The band of the O-H stretch of weakly hydrogen-bonded OH bonded to Hf and Si (one mode per cell) at the reacting site after the step O-HfBr3* + H2S → O-HfBr2(SH)* + HBr (earlier: HfBr4 binds at O-H and loses Br as HBr) on α-cristobalite SiO2(101) with 4.9 single silanols per nm² (1.6 nm² cell) was studied in rev-vdW-DF2 (remark: not checked against measurements; the product may have lower forms), where its infrared intensity (per cell, field normal to the surface) equals 0.0 km/mol.
The band of the bend of CH bonded to two C and Ru (mixed with the C-C stretch of CH bonded to two C and Ru; the 3rd highest in wavenumber of 6 such; 2 modes per cell) at the reacting site after the step RuCp2 → Ru(C5H5)* + C5H5* on bare Ir(111) surface (1.0 nm² cell) was studied in rev-vdW-DF2 (remark: not checked against measurements; the product may have lower forms), where its infrared intensity (per cell, field normal to the surface) equals 0.6 km/mol.
Within PBEsol, the band of the antisymmetric N-H stretch of NH2 bonded to Si (one mode per cell) at the reacting site after the step N-H* + HfCl4 → N-HfCl3* + HCl on β-Si3N4(0001) surface terminated with 6.0 NH2 and 6.0 NH per nm² (1.5 nm² cell) (remark: not checked against measurements; the product may have lower forms) is found to have an infrared intensity (per cell, field normal to the surface) of 2.5 km/mol.
The band of the bend of H bonded to Ge and Si (mixed with the bend of GeH bonded to two Si; the lower in wavenumber of 2 such; one mode per cell) at the reacting site after the step H* + H* → H2(g) (with both atoms from the first of two neighbouring top atoms that aren't dimerised (SiH-H and GeH-H); each site atom also has an outer H) on H-covered Si(001)-2×1 (2.4 nm² cell) was studied in r²SCAN+rVV10 (remark: not checked against measurements; the product may have lower forms), where its infrared intensity (per cell, field normal to the surface) equals 0.0 km/mol.
Within r²SCAN+rVV10, the band of the antisymmetric C-H stretch of CH3 bonded to O (2 modes per cell) at the reacting site before the step OMe* → O* + CH3* (earlier: OMe is adsorbed alone) on bare Mo(110) surface (1.1 nm² cell) (remark: not checked against measurements) is found to have an infrared intensity (per cell, field normal to the surface) of 0.1 km/mol.
Within r²SCAN+rVV10, the band of the scissor of CH2 bonded to N and Ru (mixed with the umbrella of CH3 bonded to N; one mode per cell) at the reacting site after the step NMe2* → MeN=CH2* + H* (earlier: NMe2 is adsorbed alone) on bare Ru(0001) (1.0 nm² cell) (remark: not checked against measurements; the product may have lower forms) is found to have an infrared intensity (per cell, field normal to the surface) of 1.8 km/mol.
Within PBEsol, the band of the C-C stretch of CH3 bonded to C (mixed with the rock of CH3 bonded to C; antisymmetric N-C stretch of CH2 bonded to C and N; the higher in wavenumber of 2 such; one mode per cell) at the reacting site before the step O-SiH2(NEt2)* + H2O → O-SiH2(OH)* + HNEt2 (earlier: SiH2(NEt2)2 binds at O-H and loses NEt2 as HNEt2) on a-InGaZnO4 with 6.9 surface OH sites per nm² (1.2 nm² cell) (remark: not checked against measurements; one small patch, and a learned potential made the glass; rough, from few k-points) is found to have an infrared intensity (per cell, summed over both in-plane directions) of 8.4 km/mol.
Within PBEsol, the band of the Si-H stretch of SiH bonded to two Ge and Si (one mode per cell) at the reacting site after the step PH3(g) → PH2* + H* (at the two atoms of one dimer (bare Si and bare Si)) on clean Si0.25Ge0.75(001)-(2×1) surface (2.5 nm² cell) (remark: not checked against measurements; the product may have lower forms; rough, from few k-points) is found to have an infrared intensity (per cell, summed over both in-plane directions) of 14 km/mol.
The band of the Al-O stretch of OH bonded to two Al and Hf (mixed with the motion of the slab's own bonds; antisymmetric Al-O stretch of OH bonded to two Al; the lower in wavenumber of 2 such; one mode per cell) at the reacting site before the step O-H* + (O)2HfCl2* → (O)3HfCl* + HCl (earlier: HfCl4 binds at O-H and loses Cl as HCl, then the grafted group loses Cl as HCl to another O-H) on OH-terminated α-Al2O3(0001) with 15.3 bridging OH nm⁻² (1.4 nm² cell) was studied in PBEsol (remark: not checked against measurements; less sure, as it couples to atoms that were held), where its infrared intensity (per cell, field normal to the surface) equals 0.0 km/mol.
The band of the rock of GeH3 bonded to Si (mixed with the motion of the slab's own bonds; 4 modes per cell) at the reacting site after the step Ge2H6(g) → GeH3* + GeH3* (at the two atoms of one dimer (bare Si and bare Si)) on otherwise H-saturated 2×1 Si0.5Ge0.5(001) surface (2.5 nm² cell) was studied in PBEsol (remark: not checked against measurements; the product may have lower forms; rough, from few k-points), where its infrared intensity (per cell, summed over both in-plane directions) equals 36 km/mol.
The band of the wag of SH2 bonded to Zn (mixed with the rock of SH2 bonded to Zn; the higher in wavenumber of 2 such; one mode per cell) at the reacting site before the step S-H* + HfCl4 → S-HfCl3* + HCl on zinc-blende ZnS(110) slab bearing two intact H2S, one SH and one H for every three surface Zn atoms (1.2 nm² cell) was studied in r²SCAN+rVV10 (remark: not checked against measurements), where its infrared intensity (per cell, field normal to the surface) equals 0.0 km/mol.
Within PBEsol, the band of the O-H stretch of hydrogen-bonded OH bonded to two Hf (one mode per cell) at the reacting site before the step O-H* + AlEt3 → O-AlEt2* + C2H6 on hydroxylated monoclinic HfO2(-111), with 2.3 terminal OH and 2.3 bridging OH per nm² (1.3 nm² cell) (remark: not checked against measurements; rough, from few k-points) is found to have an infrared intensity (per cell, summed over both in-plane directions) of 2500 km/mol.
The band of the antisymmetric Si-C stretch of CH3 bonded to Si (mixed with the rock of CH3 bonded to Si; 2 modes per cell) at the reacting site after the step SiMe3(NMe2) → SiMe3* + NMe2* on bare Cu(111) surface (0.9 nm² cell) was studied in rev-vdW-DF2 (remark: not checked against measurements; the product may have lower forms), where its infrared intensity (per cell, field normal to the surface) equals 0.1 km/mol.
The band of the bend of SH bonded to Ge (the lower in wavenumber of 2 such; one mode per cell) at the reacting site before the step S-H* + SiMe3(NMe2) → S-SiMe3* + HNMe2 on SH/H-terminated Ge(100)-(2×1) (one of each per dimer, all SH on the same side of the dimer row) (1.3 nm² cell) was studied in rev-vdW-DF2 (remark: not checked against measurements), where its infrared intensity (per cell, field normal to the surface) equals 0.1 km/mol.
Within PBEsol, the band of the C-C stretch of CH bonded to two C and Ru (the lower in wavenumber of 2 such; one mode per cell) at the reacting site after the step RuCp2 → Ru(C5H5)* + C5H5* on bare W(110) surface (1.1 nm² cell) (remark: not checked against measurements; the product may have lower forms) is found to have an infrared intensity (per cell, field normal to the surface) of 2.4 km/mol.